Computed values

1. transport of a substitutional In atom with an accompanying vacancy on the Ni sublattice along the Σ3 (111)[1-10] symmetric tilt grain boundary of CsCl-prototype NiAl: r²SCAN (remark: not checked against measurements) ΔE_seg (reference: same defect in bulk NiAl, negative = segregation favored) -1.72 eV